crystal  symmetry  system  method  result  lab value
In3GaO6  Ia-3  -  HSE06 hybrid DFT  theoretical least direct gap 2.83 eV; theoretical band gap with spin-orbit coupling 2.75 eV  -
anorpiment (As2S3)  P-1  -  r2SCAN+rVV10  energy of formation -0.17 eV/atom  As2S3 (orpiment, P21/c): formation enthalpy -83 kJ/mol (single crystal, 298 K)
Al3Y2Si  P6/mmm, hexagonal  ISPIN = 1  r2SCAN meta-GGA  volume 21.2 Å³/atom  -
WCoB  Pnma  (001) surface, no spin  r2SCAN meta-GGA  surface energy 3.81 J/m2  -
PbSe3  P21/m  -  r2SCAN+rVV10  volume 29.5 Å³/atom  -
CsCl-type ZnZr  -  -  r2SCAN meta-GGA  lowest plasma frequency of any direction 1.87 eV; highest plasma frequency of any direction 1.87 eV; plasma frequency along a 1.87 eV; plasma frequency along b 1.87 eV; plasma frequency along c 1.87 eV; root-mean-square Fermi velocity 4.07 10⁵ m/s  -
Cu19La5P12  P-62m, hexagonal  -  r2SCAN meta-GGA  volume 15.4 Å³/atom  -
Ca3SiBr2  Immm  -  r2SCAN meta-GGA  density 2.94 g/cm³; energy above competing phases 24 meV/atom; cohesive energy 3.67 eV/atom  -
ScAsTe  Pnma  -  r2SCAN+D4  volume 22.2 Å³/atom  -
NbTi2Si2  P4/mbm, tetragonal  -  r2SCAN meta-GGA  bulk modulus 167 GPa  -
IrSbTe  P213  -  r2SCAN+D4  density 11.06 g/cm³; energy above competing phases -99 meV/atom  density 11.2 g/cm³ (pyrite type, 298 K, ordered, X-ray density)
Co2ZnGe  Fm-3m  -  r2SCAN+DMFT at 600 K with a fixed double counting, paramagnetic  paramagnet's gap by DMFT 0.0 eV; mass enhancement by DMFT 1.48; electronic heat capacity coefficient γ by DMFT, per formula unit 7.5 mJ/(mol K²); largest instantaneous local moment along one axis by DMFT 1.33 μB; paramagnet's largest lasting local moment along one axis by DMFT 0.20 μB  -
Y3Te2  Pnma, orthorhombic  -  r2SCAN meta-GGA  energy of formation -1.25 eV/atom  -
Zr3Lu4O12  P-1, triclinic  -  r2SCAN meta-GGA  density 7.95 g/cm³; energy above competing phases -20 meV/atom; cohesive energy 7.39 eV/atom  -
GaMnFe2  Immm, orthorhombic  (110) face  r2SCAN meta-GGA  work function 4.01 eV  -
Co7O12As2  Imma, orthorhombic  -  r2SCAN+U  density 5.57 g/cm³; energy above competing phases -34 meV/atom  -